| Formula | Symmetry | Case | Functional | Remark | Result |
|---|---|---|---|---|---|
| anosovite-type tantalum(V) nitride | - | Cr_{Ta} center, on the 8f site with 6 N neighbours at a mean 2.09 Å | DD-RSH-CAM | less sure for a partly filled d or f shell; this method missed its lab check | charge-state transition level (0/+) referenced to the VBM 0.19 eV; charge-state transition level (0/+) under the CBM 2.11 eV |
| HfZrO4 | Pc | N on O's site next to W on Hf's site, polar orthorhombic phase, Hf and Zr in alternate (001) planes, charge +1, at a 3-fold site of O, C1 symmetry, atom: the defect's N, with 1 W, 1 Hf, 1 Zr and 6 O as neighbours | DFT (r2SCAN) | - | on-site force constant along the stiffest axis (all other atoms fixed) 45.5 eV/Å²; intermediate principal value of the onsite force-constant tensor Φii (all other atoms clamped) 9.58 eV/Å²; on-site IFC (softest axis, other atoms fixed) 7.57 eV/Å² |
| amorphous MoO3 with 4.1 OH per nm² (a model of molybdenum's native oxide) | - | reaction HfCl4 → HfCl3* + Cl*, 1.46 nm² cell | optB88-vdW//r²SCAN+rVV10 | not checked against measurements; one patch of a glass that a learned potential made | energy change of reaction from isolated reactants to adsorbed products -1.08 eV |
| interstitial N at the RuAl(110)/Ta-terminated WC-type TaN(0001) interface | - | most stable interstitial site, one solute atom per 1.51 nm², matched at 6:10 surface cells, rotated by 24.7°, TaN strained by 1.6% and -0.5% | DFT (r2SCAN) | not checked against measurements; an idealized interface, with no sites tried inside the TaN | segregation energy referenced to an interstitial site in bulk RuAl (negative values favor segregation) -1.54 eV |
| the gas-phase dissociative electron attachment e⁻ + Au(CNMe) → Au + CNMe⁻ (as loosely held pieces) | - | CNMe: methyl isocyanide | CCSD(T)//ωB97X-D3(BJ) | not checked against measurements | minimum energy thermochemically required for the reaction at 0 K 1.13 eV |
| amorphous phase of In-Ga-Zn-O with 2:2:1 cation stoichiometry | - | Ga atom (bonded to 4 O at 1.84 to 1.89 Å), defect-free, quenched sample 6 | LAK on r²SCAN geometries | such values missed their lab check; a learned potential made the glass | NQCC C_Q for Ga-71 16.2 MHz |
| gas-phase fragmentation [Mo(C₂H₄)(CO)₃]⁺ → [Mo(C₂H₄)(CO)₂]⁺ + CO | - | - | ωB97M-V//ωB97X-D3(BJ) | not checked against measurements; far from the other functionals; a ground state's spin is unsure | dissociation energy (T = 0 K) 1.49 eV |
| theta-alumina | - | V_{Al} center, charge -1, spin 1, on the Al site with 4 O at a mean 1.77 Å, about C2h symmetry, nucleus: O with 4 Al at 1.80 to 2.05 Å, 2.62 Å from the atom with the most spin, mean of 4 alike | r²SCAN on HSE06 geometries | in a test radical the isotropic part was over 25% off the all-electron value | ¹⁷O hyperfine coupling (Axx + Ayy + Azz)/3 -4.36 MHz; anisotropic ¹⁷O hyperfine coupling constant b (A∥ = a + 2b) -3.29 MHz |
| adsorbed Al(CH₃CH(CH₂)CH₃)3Br on the Al–Sc-terminated (111) surface of Al₃Sc | - | - | RPBE//rev-vdW-DF2 | the same calculation in rev-vdW-DF2 missed its lab check | E_form using solid Al and HBr, CH₄ and H₂ gases as references 8.95 eV |
| amorphous phase of In-Ga-Zn-O with 2:1:2 cation stoichiometry | - | O atom (bonded to 2 In and 2 Zn; 3.78 Å from the defect) at an O vacancy (charge +2; the missing O was bonded to 3 In; nearest metals In at 2.5 Å, In at 2.5 Å, In at 2.5 Å, In at 3.3 Å and Zn at 3.4 Å) | HSE06 on r²SCAN geometries | such values missed their lab check; a learned potential made the glass; includes a lasting rearrangement of the glass | nuclear quadrupole coupling constant C_Q of ¹⁷O 4.31 MHz |
| monoclinic (P21/c) ZrO2 with Ga on 3.12% of the cation sites, Sc on 3.12% of the cation sites and compensating vacancies on 1.56% of the O sites | - | stress-free, one quasi-random Zr30GaScO63 cell | DFT (r2SCAN) | not checked against measurements | shortest pseudocubic lattice parameter 5.155 angstrom; bpc (apc ≤ bpc ≤ cpc) 5.211 angstrom; length of the longest pseudocubic cell edge 5.314 angstrom |
| Rh vacancy on the Rh/Si-terminated (101) surface of MnP-type RhSi | - | top atoms shifted to the lowest form found in the cut's own cell | DFT (r2SCAN) | this method missed its lab check on pure metals' adatoms; a lower path may exist | Em∥, migration barrier in the [010] direction 1.87 eV; Q∥ (E_f + Em) for diffusion parallel to [010], stoichiometric crystal at 300 °C 3.01 eV; migration energy Em for motion across [010] 2.74 eV; effective diffusion barrier across [010], formation energy plus migration barrier, stoichiometric crystal at 300 °C 3.88 eV |